{"formula": "tetragonal ScCo2BSi", "sg": "I4mm", "xc": "SevenNet-l3i5 (machine-learned potential)", "shear modulus (VRH average) [GPa]": 74.66, "isotropic Young's modulus in the Voigt–Reuss–Hill (VRH) scheme [GPa]": 199.4, "C11 [GPa]": 295.6, "C12 [GPa]": 158.1, "C13 [GPa]": 166.6, "C33 [GPa]": 251.2}
{"formula": "W2ZrTiN4", "sg": "P3m1", "xc": "PET-OMAD-S (machine-learned potential)", "shear modulus (VRH average) [GPa]": 144.2, "isotropic Young's modulus in the Voigt–Reuss–Hill (VRH) scheme [GPa]": 371.0, "C11 [GPa]": 492.2, "C12 [GPa]": 194.6, "C13 [GPa]": 190.2, "C33 [GPa]": 475.9}
{"formula": "trigonal BeZn5Se6 (beryllium zinc selenide)", "sg": "P3m1", "xc": "PET-MAD-S 1.6 (machine-learned potential)", "shear modulus (VRH average) [GPa]": 31.35, "isotropic Young's modulus in the Voigt–Reuss–Hill (VRH) scheme [GPa]": 80.53, "C11 [GPa]": 104.5, "C12 [GPa]": 44.03, "C13 [GPa]": 33.27, "C33 [GPa]": 130.8}
{"formula": "tetragonal MgHgSn2As4 (magnesium mercury tin arsenide)", "sg": "I-4", "xc": "PET-OMat-S (machine-learned potential)", "shear modulus (VRH average) [GPa]": 21.22, "isotropic Young's modulus in the Voigt–Reuss–Hill (VRH) scheme [GPa]": 54.97, "maximum phonon frequency at Γ (simulation cell) [cm-1]": 269.1, "mixing energy relative to HgSnAs2 and MgSnAs2 in the I-42d structure [meV/atom]": 3.269, "Poisson's ratio (Voigt–Reuss–Hill average)": 0.295, "aggregate compressional wave velocity VP [km s⁻¹]": 3.672}
{"formula": "trigonal CaSn2Se3 (calcium tin selenide)", "sg": "P-3m1", "xc": "PET-OMAD-S (machine-learned potential)", "shear modulus (VRH average) [GPa]": 27.04, "isotropic Young's modulus in the Voigt–Reuss–Hill (VRH) scheme [GPa]": 69.48, "C11 [GPa]": 86.13, "C12 [GPa]": 29.19, "C13 [GPa]": 44.16, "C33 [GPa]": 76.56}
{"formula": "BaLaAuGa", "sg": "F-43m", "xc": "PET-OMat-S (machine-learned potential)", "shear modulus (VRH average) [GPa]": 11.73, "isotropic Young's modulus in the Voigt–Reuss–Hill (VRH) scheme [GPa]": 32.22, "C11 [GPa]": 54.66, "C12 [GPa]": 36.44, "C44 [GPa]": 13.89, "Poisson's ratio (Voigt–Reuss–Hill average)": 0.374}
{"formula": "stannite Cu2HgSiTe4", "xc": "r2SCAN", "shear modulus (VRH average) [GPa]": 24.14, "isotropic Young's modulus in the Voigt–Reuss–Hill (VRH) scheme [GPa]": 62.98, "C11 [GPa]": 74.72, "C12 [GPa]": 42.46, "C13 [GPa]": 44.28}
{"formula": "monoclinic Y4N2O3", "sg": "C2/m", "xc": "PBEsol", "shear modulus (VRH average) [GPa]": 60.88, "isotropic Young's modulus in the Voigt–Reuss–Hill (VRH) scheme [GPa]": 156.9, "Poisson's ratio (Voigt–Reuss–Hill average)": 0.289, "aggregate compressional wave velocity VP [km s⁻¹]": 6.290, "S-wave velocity of the polycrystalline material [km s⁻¹]": 3.429}
{"formula": "orthorhombic Ti3Ge2Si4", "sg": "C222", "xc": "SevenNet-l3i5 (machine-learned potential)", "shear modulus (VRH average) [GPa]": 62.09, "isotropic Young's modulus in the Voigt–Reuss–Hill (VRH) scheme [GPa]": 162.1, "Poisson's ratio (Voigt–Reuss–Hill average)": 0.306, "aggregate compressional wave velocity VP [km s⁻¹]": 6.651, "S-wave velocity of the polycrystalline material [km s⁻¹]": 3.518, "ΘD (elastic) [K]": 477.4}
{"formula": "BaSrTe2O8", "sg": "R-3", "xc": "MACE-MPA-0+D3(BJ) (machine-learned potential)", "shear modulus (VRH average) [GPa]": 18.05, "isotropic Young's modulus in the Voigt–Reuss–Hill (VRH) scheme [GPa]": 47.76, "C11 [GPa]": 73.89, "C12 [GPa]": 43.08, "C13 [GPa]": 33.33, "C33 [GPa]": 50.64}
{"formula": "tetragonal NbRhIr2 intermetallic", "sg": "P4/mmm", "xc": "SevenNet-l3i5 (machine-learned potential)", "shear modulus (VRH average) [GPa]": 88.67, "isotropic Young's modulus in the Voigt–Reuss–Hill (VRH) scheme [GPa]": 241.3, "C11 [GPa]": 387.4, "C12 [GPa]": 232.2, "C13 [GPa]": 244.9, "C33 [GPa]": 373.0}
{"formula": "cubic Rb2CaZnF6 (rubidium calcium zinc fluoride)", "sg": "Fm-3m", "xc": "PET-MAD-S 1.6 (machine-learned potential)", "shear modulus (VRH average) [GPa]": 31.79, "isotropic Young's modulus in the Voigt–Reuss–Hill (VRH) scheme [GPa]": 82.12, "C11 [GPa]": 119.2, "C12 [GPa]": 38.84, "C44 [GPa]": 27.17, "Poisson's ratio (Voigt–Reuss–Hill average)": 0.291}
{"formula": "rhombohedral K3RbMgAs2 (potassium rubidium magnesium arsenide)", "sg": "R3m", "xc": "SevenNet-0 (machine-learned potential)", "shear modulus (VRH average) [GPa]": 5.26, "isotropic Young's modulus in the Voigt–Reuss–Hill (VRH) scheme [GPa]": 13.84, "C11 [GPa]": 21.76, "C12 [GPa]": 9.76, "C13 [GPa]": 6.44, "C33 [GPa]": 24.22}
{"formula": "orthorhombic Mg3HgTe4 (magnesium mercury telluride)", "sg": "Cmmm", "xc": "SevenNet-l3i5 (machine-learned potential)", "shear modulus (VRH average) [GPa]": 13.74, "isotropic Young's modulus in the Voigt–Reuss–Hill (VRH) scheme [GPa]": 37.59, "Poisson's ratio (Voigt–Reuss–Hill average)": 0.367, "aggregate compressional wave velocity VP [km s⁻¹]": 3.341, "S-wave velocity of the polycrystalline material [km s⁻¹]": 1.529, "ΘD (elastic) [K]": 169.6}
{"formula": "trigonal GdSc3In2N6 (gadolinium scandium indium nitride)", "sg": "P3m1", "xc": "PET-OMat-S (machine-learned potential)", "shear modulus (VRH average) [GPa]": 108.0, "isotropic Young's modulus in the Voigt–Reuss–Hill (VRH) scheme [GPa]": 267.8, "C11 [GPa]": 333.3, "C12 [GPa]": 102.2, "C13 [GPa]": 85.13, "C33 [GPa]": 337.3}
{"formula": "orthorhombic MgSiPBi", "sg": "I212121", "xc": "BEEF-vdW", "shear modulus (VRH average) [GPa]": 22.21, "isotropic Young's modulus in the Voigt–Reuss–Hill (VRH) scheme [GPa]": 57.52, "Poisson's ratio (Voigt–Reuss–Hill average)": 0.295, "aggregate compressional wave velocity VP [km s⁻¹]": 4.107, "S-wave velocity of the polycrystalline material [km s⁻¹]": 2.216}
{"formula": "tetragonal Sr2Cd2SiGe", "sg": "P4mm", "xc": "PET-MAD-S 1.6 (machine-learned potential)", "shear modulus (VRH average) [GPa]": 31.91, "isotropic Young's modulus in the Voigt–Reuss–Hill (VRH) scheme [GPa]": 78.23, "C11 [GPa]": 90.02, "C12 [GPa]": 19.32, "C13 [GPa]": 32.12, "C33 [GPa]": 80.71}
{"formula": "trigonal Pb2CdS3 (lead cadmium sulfide)", "sg": "P-3m1", "xc": "PET-OMat-S (machine-learned potential)", "shear modulus (VRH average) [GPa]": 20.52, "isotropic Young's modulus in the Voigt–Reuss–Hill (VRH) scheme [GPa]": 54.99, "C11 [GPa]": 79.28, "C12 [GPa]": 45.26, "C13 [GPa]": 45.13, "C33 [GPa]": 87.25}
{"formula": "trigonal Y2CuAl3 intermetallic", "sg": "P3m1", "xc": "MACE-MPA-0 (machine-learned potential)", "shear modulus (VRH average) [GPa]": 49.29, "isotropic Young's modulus in the Voigt–Reuss–Hill (VRH) scheme [GPa]": 119.6, "C11 [GPa]": 151.9, "C12 [GPa]": 42.97, "C13 [GPa]": 40.93, "C33 [GPa]": 90.54}
{"formula": "orthorhombic B5P2As2Sb", "sg": "Imm2", "xc": "PBEsol", "shear modulus (VRH average) [GPa]": 128.2, "isotropic Young's modulus in the Voigt–Reuss–Hill (VRH) scheme [GPa]": 295.3, "Poisson's ratio (Voigt–Reuss–Hill average)": 0.152, "Vickers hardness HV from an empirical formula [GPa]": 19.35, "aggregate compressional wave velocity VP [km s⁻¹]": 8.088}
{"formula": "orthorhombic Sr2Au intermetallic", "sg": "Pnnm", "xc": "PET-MAD-S 1.6 (machine-learned potential)", "shear modulus (VRH average) [GPa]": 8.70, "isotropic Young's modulus in the Voigt–Reuss–Hill (VRH) scheme [GPa]": 23.02, "Poisson's ratio (Voigt–Reuss–Hill average)": 0.323, "aggregate compressional wave velocity VP [km s⁻¹]": 2.585, "S-wave velocity of the polycrystalline material [km s⁻¹]": 1.321, "ΘD (elastic) [K]": 127.5}
{"formula": "tetragonal Cs2ZnCl2Br2", "sg": "I4/mmm", "xc": "PET-OMAD-S (machine-learned potential)", "shear modulus (VRH average) [GPa]": 7.36, "isotropic Young's modulus in the Voigt–Reuss–Hill (VRH) scheme [GPa]": 19.29, "C11 [GPa]": 30.74, "C12 [GPa]": 11.51, "C13 [GPa]": 9.71, "C33 [GPa]": 30.14}
{"formula": "tetragonal Ga4SnBi2Se (gallium tin bismuth selenide)", "sg": "I-42m", "xc": "SevenNet-l3i5+D3(BJ) (machine-learned potential)", "shear modulus (VRH average) [GPa]": 6.50, "isotropic Young's modulus in the Voigt–Reuss–Hill (VRH) scheme [GPa]": 18.57, "C11 [GPa]": 54.60, "C12 [GPa]": 39.86, "C13 [GPa]": 37.12, "C33 [GPa]": 50.16}
{"formula": "rhombohedral Y2InAlS6 (yttrium indium aluminum sulfide)", "sg": "R3", "xc": "MACE-MPA-0+D3(BJ) (machine-learned potential)", "shear modulus (VRH average) [GPa]": 21.21, "isotropic Young's modulus in the Voigt–Reuss–Hill (VRH) scheme [GPa]": 58.15, "C11 [GPa]": 120.5, "C12 [GPa]": 79.62, "C13 [GPa]": 53.12, "C33 [GPa]": 86.40}
{"formula": "tetragonal MgLaSn intermetallic", "sg": "I4/mmm", "xc": "SevenNet-l3i5 (machine-learned potential)", "shear modulus (VRH average) [GPa]": 17.93, "isotropic Young's modulus in the Voigt–Reuss–Hill (VRH) scheme [GPa]": 48.00, "C11 [GPa]": 78.49, "C12 [GPa]": 47.78, "C13 [GPa]": 30.88, "C33 [GPa]": 73.03}
{"formula": "Au2NiAg3In2", "sg": "C222", "xc": "SevenNet-0 (machine-learned potential)", "shear modulus (VRH average) [GPa]": 10.00, "isotropic Young's modulus in the Voigt–Reuss–Hill (VRH) scheme [GPa]": 29.00, "maximum phonon frequency at Γ (simulation cell) [cm-1]": 155.6, "mixing energy relative to AuAg2In and AuNi2In in the I-4m2 structure [meV/atom]": 31.31, "Poisson's ratio (Voigt–Reuss–Hill average)": 0.450, "aggregate compressional wave velocity VP [km s⁻¹]": 3.088}
{"formula": "tetragonal BeMgSn2Sb4 (beryllium magnesium tin antimonide)", "sg": "I-42m", "xc": "PBEsol", "shear modulus (VRH average) [GPa]": 21.21, "isotropic Young's modulus in the Voigt–Reuss–Hill (VRH) scheme [GPa]": 55.08, "C11 [GPa]": 68.91, "C12 [GPa]": 35.16, "C13 [GPa]": 36.24, "C33 [GPa]": 58.67}
{"formula": "hexagonal ZrNb2AlC2 (zirconium niobium aluminum carbide)", "sg": "P63/mmc", "xc": "PET-OMAD-S (machine-learned potential)", "shear modulus (VRH average) [GPa]": 113.2, "isotropic Young's modulus in the Voigt–Reuss–Hill (VRH) scheme [GPa]": 278.0, "C11 [GPa]": 305.5, "C12 [GPa]": 90.01, "C13 [GPa]": 112.3, "C33 [GPa]": 289.9}
{"formula": "AgMgBO3", "sg": "P-1", "xc": "SevenNet-0 (machine-learned potential)", "shear modulus (VRH average) [GPa]": 33.09, "isotropic Young's modulus in the Voigt–Reuss–Hill (VRH) scheme [GPa]": 89.52, "Poisson's ratio (Voigt–Reuss–Hill average)": 0.352, "aggregate compressional wave velocity VP [km s⁻¹]": 5.598, "S-wave velocity of the polycrystalline material [km s⁻¹]": 2.672, "ΘD (elastic) [K]": 397.5}
{"formula": "Ba3SrSi2S8", "sg": "C2", "xc": "PBEsol", "shear modulus (VRH average) [GPa]": 16.75, "isotropic Young's modulus in the Voigt–Reuss–Hill (VRH) scheme [GPa]": 43.35, "Poisson's ratio (Voigt–Reuss–Hill average)": 0.294, "aggregate compressional wave velocity VP [km s⁻¹]": 3.987, "S-wave velocity of the polycrystalline material [km s⁻¹]": 2.152}
{"formula": "rhombohedral Co4As3PSeS3", "sg": "R3", "xc": "PBE0-1/3", "shear modulus (VRH average) [GPa]": 129.3, "isotropic Young's modulus in the Voigt–Reuss–Hill (VRH) scheme [GPa]": 297.0, "C11 [GPa]": 306.7, "C12 [GPa]": 50.55, "C13 [GPa]": 65.51, "C33 [GPa]": 289.6}
{"formula": "trigonal KNaAsH", "sg": "P3m1", "xc": "PET-OMat-S (machine-learned potential)", "shear modulus (VRH average) [GPa]": 7.07, "isotropic Young's modulus in the Voigt–Reuss–Hill (VRH) scheme [GPa]": 18.30, "C11 [GPa]": 36.47, "C12 [GPa]": 15.53, "C13 [GPa]": 4.04, "C33 [GPa]": 21.79}